Calculated properties

When oxygen incorporated on the nitrogen sublattice (site 2 of 8) in Al4GaIn3N8 (P3m1) (1 in 32) is calculated with DFT (LDA) (remark: doubtful: it includes the strain energy of another functional's geometry), the ΔE_sub is -1.68 eV.

When Ag2CdMg5Y8 (I4/mmm) is calculated with DFT-PBEsol, the formation energy per atom is -0.19 eV/atom.